We ran r2SCAN+rVV10 on Y on Mo's site in 2H-MoSe2 (space group P63/mmc) (remark: the spin is unsure) and found that its unpaired-spin count for q = -2 is 1, its unpaired-spin count for q = -3 is 0.0 and its local magnetic moment on the Y atom in charge state -2, within its PAW sphere is 0.06 μ_B.
When the Ni interstitial in GeAsSe (space group Pnna) is calculated with r2SCAN+rVV10 (remark: a lower state may be missing), the unpaired-spin count for q = +1 is 1, the unpaired-spin count for q = 0 is 0.0 and the local magnetic moment on the Ni atom in charge state +1, within its PAW sphere is 0.77 μ_B.
We ran r²SCAN on a La substitutional on B in zinc blende boron monophosphide and found that its unpaired-spin count for q = +1 is 1, its unpaired-spin count for q = 0 is 0.0 and its local magnetic moment on the La atom in charge state +1, within its PAW sphere is 0.04 μ_B.
When the Ru interstitial in alpha-beryllium monoxide is calculated with r²SCAN (remark: the spin is unsure; a lower state may be missing), the unpaired-spin count for q = +5 is 3, the unpaired-spin count for q = +4 is 2, the unpaired-spin count for q = +3 is 1, the unpaired-spin count for q = +2 is 0.0, the unpaired-spin count for q = +1 is 1 and the unpaired-spin count for q = 0 is 0.0.
We ran r²SCAN on a H substitutional on N in Al₇BN₈ (space group Cm) (ordered alloy, 2a site coordinated by 1 B and 3 Al at an average distance of 1.83 Å) and found that its unpaired-spin count for q = +2 is 0.0, its unpaired-spin count for q = 0 is 0.0, its unpaired-spin count for q = -1 is 1, its unpaired-spin count for q = -2 is 0.0 and its local magnetic moment on the H atom in charge state -1, within its PAW sphere is 0.00 μ_B.
We ran r²SCAN on Se on O's site in cubic Y2O3 (space group Ia-3) and found that its unpaired-spin count for q = +6 is 0.0, its unpaired-spin count for q = +4 is 0.0, its unpaired-spin count for q = +2 is 0.0, its unpaired-spin count for q = +1 is 1 and its unpaired-spin count for q = 0 is 0.0.
We ran r²SCAN on a Ce substitutional on Si in β-trisilicon tetranitride (space group P6₃/m) (remark: the spin is unsure) and found that its unpaired-spin count for q = +1 is 1, its unpaired-spin count for q = 0 is 0.0, its unpaired-spin count for q = -1 is 1, its unpaired-spin count for q = -2 is 2, its local magnetic moment on the Ce atom in charge state +1, within its PAW sphere is 0.00 μ_B and its local magnetic moment on the Ce atom in charge state -1, within its PAW sphere is 0.90 μ_B.
We ran r²SCAN on the Ti interstitial in rhombohedral lanthanum aluminium oxide (remark: the spin is unsure; a lower state may be missing) and found that its unpaired-spin count for q = +1 is 3, its unpaired-spin count for q = 0 is 2, its local magnetic moment on the Ti atom in charge state +1, within its PAW sphere is 1.84 μ_B and its local magnetic moment on the Ti atom in charge state 0, within its PAW sphere is 1.29 μ_B.
When the W interstitial in ceria (ceric oxide) (space group Fm-3m) is calculated with r²SCAN (remark: the spin is unsure; a lower state may be missing), the unpaired-spin count for q = +6 is 0.0, the unpaired-spin count for q = +4 is 2, the unpaired-spin count for q = +3 is 1, the unpaired-spin count for q = +2 is 0.0, the local magnetic moment on the W atom in charge state +4, within its PAW sphere is 1.23 μ_B and the local magnetic moment on the W atom in charge state +3, within its PAW sphere is 0.67 μ_B.
We ran r²SCAN on Be on Si's site in α-quartz SiO2 (space group P3221) (remark: the spin is unsure) and found that its unpaired-spin count for q = 0 is 2, its unpaired-spin count for q = -1 is 1 and its unpaired-spin count for q = -2 is 0.0.
We ran r²SCAN on a Si substitutional on Li in LiNbO3-type lithium metatantalate and found that its unpaired-spin count for q = +3 is 0.0 and its unpaired-spin count for q = +2 is 1.
We ran r2SCAN+rVV10 on a N substitutional on Sb in zinc blende gallium(III) antimonide (space group F-43m) and found that its unpaired-spin count for q = -1 is 1, its unpaired-spin count for q = -2 is 0.0 and its local magnetic moment on the N atom in charge state -1, within its PAW sphere is 0.10 μ_B.
We ran r²SCAN on an As substitutional on F in tetragonal magnesium difluoride (remark: the spin is unsure) and found that its unpaired-spin count for q = +3 is 1, its unpaired-spin count for q = +2 is 0.0, its unpaired-spin count for q = +1 is 1, its unpaired-spin count for q = 0 is 2, its unpaired-spin count for q = -1 is 1 and its unpaired-spin count for q = -2 is 0.0.
We ran r2SCAN+rVV10 on an In substitutional on Zn in ZnTe (zinc telluride) (space group F-43m) and found that its unpaired-spin count for q = +1 is 0.0, its unpaired-spin count for q = 0 is 1 and its unpaired-spin count for q = -1 is 0.0.
We ran r²SCAN on Ce on Ge's site in rutile GeO2 (space group P42/mnm) and found that its unpaired-spin count for q = +1 is 1 and its unpaired-spin count for q = 0 is 0.0.
When the W interstitial in 3R-moly disulfide (space group R3m) is calculated with r2SCAN+rVV10 (remark: the spin is unsure; a lower state may be missing), the unpaired-spin count for q = +2 is 0.0, the unpaired-spin count for q = +1 is 1, the unpaired-spin count for q = 0 is 0.0 and the local magnetic moment on the W atom in charge state +1, within its PAW sphere is 0.54 μ_B.
We ran r²SCAN on a Cr substitutional on Al in magnesium aluminium oxide spinel and found that its unpaired-spin count for q = +2 is 1, its unpaired-spin count for q = +1 is 2, its unpaired-spin count for q = 0 is 3, its unpaired-spin count for q = -1 is 4, its local magnetic moment on the Cr atom in charge state +2, within its PAW sphere is 1.13 μ_B and its local magnetic moment on the Cr atom in charge state +1, within its PAW sphere is 1.86 μ_B.
When Cl on O's site in monoclinic ZrO2 (space group P21/c) (on the 4e site with 3 Zr + 1 O neighbours at a mean 2.21 Å) is calculated with r²SCAN, the unpaired-spin count for q = +1 is 0.0 and the unpaired-spin count for q = 0 is 1.
We ran r²SCAN on Cu on Hf's site in HfZrO4 (space group P-1) (an ordered alloy) (remark: the spin is unsure) and found that its unpaired-spin count for q = +3 is 0.0, its unpaired-spin count for q = +1 is 0.0, its unpaired-spin count for q = -2 is 1, its unpaired-spin count for q = -3 is 0.0 and its local magnetic moment on the Cu atom in charge state -2, within its PAW sphere is 0.65 μ_B.
We ran r²SCAN on a Hf substitutional on Al in Al₇InN₈ (space group Cm) (ordered alloy, Wyckoff position 4b, coordinated by 4 N at an average distance of 1.89 Å) (remark: a lower state may be missing) and found that its unpaired-spin count for q = +1 is 0.0 and its unpaired-spin count for q = 0 is 1.
When a Pb substitutional on Ga in ZnInGaO₄ (IGZO) (space group R3m) is calculated with r²SCAN, the unpaired-spin count for q = +1 is 0.0 and the unpaired-spin count for q = 0 is 1.
When the Mo interstitial in romarchite (tin(II) oxide) is calculated with r2SCAN+rVV10 (remark: the spin is unsure; a lower state may be missing), the unpaired-spin count for q = 0 is 2 and the local magnetic moment on the Mo atom in charge state 0, within its PAW sphere is 2.09 μ_B.
When a Si substitutional on Ga in cubic gallium monophosphide is calculated with r²SCAN, the unpaired-spin count for q = +1 is 0.0, the unpaired-spin count for q = 0 is 1 and the local magnetic moment on the Si atom in charge state 0, within its PAW sphere is 0.08 μ_B.
We ran r²SCAN on a Ti substitutional on Hf in ferroelectric orthorhombic hafnium(IV) oxide (remark: the spin is unsure) and found that its unpaired-spin count for q = +2 is 0.0, its unpaired-spin count for q = 0 is 0.0, its unpaired-spin count for q = -1 is 1, its unpaired-spin count for q = -2 is 2, its local magnetic moment on the Ti atom in charge state -1, within its PAW sphere is 0.89 μ_B and its local magnetic moment on the Ti atom in charge state -2, within its PAW sphere is 1.53 μ_B.
We ran r²SCAN on interstitial Al in Si2ON2 (space group Cmc21) (remark: the spin is unsure; a lower state may be missing) and found that its unpaired-spin count for q = +3 is 0.0, its unpaired-spin count for q = +2 is 1, its unpaired-spin count for q = +1 is 0.0, its unpaired-spin count for q = -2 is 1, its unpaired-spin count for q = -3 is 0.0 and its local magnetic moment on the Al atom in charge state +2, within its PAW sphere is 0.28 μ_B.
When an As substitutional on O in HfSiO₄ (hafnium(IV) silicate) (space group I4₁/amd) is calculated with r²SCAN, the unpaired-spin count for q = +5 is 0.0, the unpaired-spin count for q = +3 is 0.0, the unpaired-spin count for q = +2 is 1, the unpaired-spin count for q = +1 is 0.0, the unpaired-spin count for q = 0 is 1 and the unpaired-spin count for q = -1 is 0.0.
We ran r²SCAN on a B substitutional on Se in zinc blende ZnSe (space group F-43m) (remark: the spin is unsure) and found that its unpaired-spin count for q = +1 is 0.0, its unpaired-spin count for q = 0 is 1, its unpaired-spin count for q = -2 is 1, its local magnetic moment on the B atom in charge state 0, within its PAW sphere is 0.25 μ_B and its local magnetic moment on the B atom in charge state -2, within its PAW sphere is 0.24 μ_B.
When Si on N's site in BN (space group F-43m) is calculated with r²SCAN (remark: the spin is unsure), the unpaired-spin count for q = +1 is 2, the unpaired-spin count for q = 0 is 1 and the unpaired-spin count for q = -1 is 0.0.
We ran r²SCAN on W on Ti's site in anatase TiO2 (space group I41/amd) (remark: the spin is unsure) and found that its unpaired-spin count for q = +2 is 0.0 and its unpaired-spin count for q = +1 is 1.
When a Ge substitutional on Cd in cubic cadmium monosulfide (space group F-43m) is calculated with r²SCAN, the unpaired-spin count for q = +2 is 0.0, the unpaired-spin count for q = +1 is 1 and the unpaired-spin count for q = 0 is 0.0.
When the Cu interstitial in rhombohedral barium metatitanate (space group R3m) is calculated with r²SCAN (remark: the spin is unsure; a lower state may be missing), the unpaired-spin count for q = +3 is 0.0, the unpaired-spin count for q = +2 is 1, the unpaired-spin count for q = +1 is 0.0 and the local magnetic moment on the Cu atom in charge state +2, within its PAW sphere is 0.53 μ_B.
When an In substitutional on Ge in zinc blende GeSi is calculated with r²SCAN, the unpaired-spin count for q = 0 is 1, the unpaired-spin count for q = -1 is 0.0 and the local magnetic moment on the In atom in charge state 0, within its PAW sphere is 0.06 μ_B.